Calculated properties

formula, system, functional, remark, result
β-Si3N4(0001) with surface densities of 6.0 nm⁻² for NH2 and 6.0 nm⁻² for NH, "band of the scissor of NH2 bonded to Hf and Si (3 modes per cell) at the reacting site after the step N-H* + HfCl4 → N-HfCl3* + HCl, 1.5 nm² cell", PBEsol, not checked against measurements; the product may have lower forms, out-of-plane IR intensity per cell 27 km/mol
α-cristobalite SiO2(101) with a single-silanol density of 4.9 nm⁻², "band of the Hf-C stretch of CH3 bonded to Hf (mixed with the Hf-O stretch of O bonded to C and Hf; one mode per cell) at the reacting site after the step O-H* + Hf(MeCp)2Me(OMe) → O-Hf(MeCp)Me(OMe)* + MeCpH, 1.6 nm² cell", rev-vdW-DF2, not checked against measurements; the product may have lower forms, out-of-plane IR intensity per cell 0.0 km/mol
bare Ir(111), "band of the symmetric Mo-O stretch of O bonded to Ir and Mo (one mode per cell) at the reacting site before the step MoO2Cl* → MoO2* + Cl* (earlier: MoO2Cl2 dissociates at its bond to Cl), 1.0 nm² cell", rev-vdW-DF2, not checked against measurements, out-of-plane IR intensity per cell 0.8 km/mol
amorphous InGaZnO4 with 6.9 OH/nm², "band of the Si-H stretch of SiH3 bonded to O (the 2nd highest in wavenumber of 3 such; one mode per cell) at the reacting site before the step O-H* + O-SiH3* → (O)2SiH2* + H2 (earlier: SiH3(NiPr2) binds at O-H and loses NiPr2 as HNiPr2), 1.2 nm² cell", PBEsol, "not checked against measurements; one small patch, and a learned potential made the glass", out-of-plane IR intensity per cell 20 km/mol
bare α-Al2O3(0001), "band of the umbrella of CH3 bonded to Si (3 modes per cell) at the reacting site after the step SiMe3Cl → SiMe3* + Cl*, 1.4 nm² cell", rev-vdW-DF2, "not checked against measurements; other bonds also changed, which the equation doesn't show; the product may have lower forms", out-of-plane IR intensity per cell 18 km/mol
Si(110) covered with hydrogen except at the reacting site, "band of the Si-H stretch of SiH bonded to Ge and two Si (one mode per cell) at the reacting site after the step Br* + H* → HBr(g) (at two bonded surface atoms (Ge-Br and Ge-H)), 1.3 nm² cell", rev-vdW-DF2, not checked against measurements; the product may have lower forms, out-of-plane IR intensity per cell 5.8 km/mol
clean Mo(110) surface, "band of the antisymmetric C-H stretch of CH3 bonded to Si (2 modes per cell) at the reacting site after the step SiMe3(NMe2) → SiMe3* + NMe2*, 1.1 nm² cell", r2SCAN+rVV10, not checked against measurements; the product may have lower forms, out-of-plane IR intensity per cell 4.7 km/mol
"mixed adlayer of H2S, SH and H on sphalerite-structure ZnS(110), formed by adsorbing one molecule per top-layer Zn and dissociating a third of the molecules", "band of the S-H stretch of weakly hydrogen-bonded SH2 bonded to Zn (the 2nd highest in wavenumber of 3 such; one mode per cell) at the reacting site before the step S-H* + SiMe3(NMe2) → S-SiMe3* + HNMe2, 1.2 nm² cell", r2SCAN+rVV10, not checked against measurements, out-of-plane IR intensity per cell 23 km/mol
bare (10-10) facet of AlN, "band of the antisymmetric N-C stretch of CH3 bonded to N (mixed with the rock of CH3 bonded to N; the 3rd highest in wavenumber of 3 such; 2 modes per cell) at the reacting site after the step Hf(NMe2)4 → Hf(NMe2)3* + NMe2*, 0.9 nm² cell", PBEsol, "not checked against measurements; the product may have lower forms; rough, from few k-points", IR band intensity per simulation cell (sum over both field directions parallel to the surface) 7.3 km/mol
hydroxylated (-111) surface of monoclinic ZrO2 with 4.5 bridging OH groups per nm², "band of the bend of OH bonded to Hf and two Zr (the higher in wavenumber of 2 such; one mode per cell) at the reacting site before the step O-HfCl3* + H2O → O-HfCl2(OH)* + HCl (earlier: HfCl4 binds at O-H and loses Cl as HCl), 1.3 nm² cell", PBEsol, "not checked against measurements; rough, from few k-points", IR band intensity per simulation cell (sum over both field directions parallel to the surface) 240 km/mol
clean Ru(0001) surface, "band of the skeletal bend at O bonded to C and two Ru (mixed with the Ru-C stretch of CH2 bonded to O and Ru; one mode per cell) at the reacting site after the step OMe* → H2C=O* + H* (earlier: OMe is adsorbed alone), 1.0 nm² cell", PBEsol, not checked against measurements; the product may have lower forms, out-of-plane IR intensity per cell 4.3 km/mol
"hydroxylated monoclinic HfO2(-111), with 2.3 terminal OH and 2.3 bridging OH per nm²", "band of the O-H stretch of OH bonded to two Hf (one mode per cell) at the reacting site after the step O-H* + RuCp2 → O-Ru(C5H5)* + CpH, 1.3 nm² cell", PBEsol, not checked against measurements; the product may have lower forms, out-of-plane IR intensity per cell 2.1 km/mol
"Si0.5Ge0.5(100) with OH bonded to each dimer's Si and H bonded to its Ge, alternating from side to side along the dimer row", "band of the Si-O stretch of OH bonded to Si (mixed with the bend of OH bonded to Si; motion of the slab's own bonds; the lower in wavenumber of 2 such; 3 modes per cell) at the reacting site before the step O-H* + MoO2Cl2 → O-MoO2Cl* + HCl, 1.2 nm² cell", PBEsol, not checked against measurements; one random arrangement of the alloy, out-of-plane IR intensity per cell 220 km/mol